Computed values

According to r²SCAN, C interstitial solute at the Sigma 5 (210) symmetric tilt grain boundary with tilt axis [001] in CsCl-type NiAl (solute at its minimum-energy site, area per solute 0.73 nm²) has a closest C-Ni separation at the solute atom of 2.03 Å, a closest C-Al separation at the solute atom of 2.12 Å, a Bader charge on the C solute atom of -1.83 e and a C solute Voronoi volume of 7.7 Å3.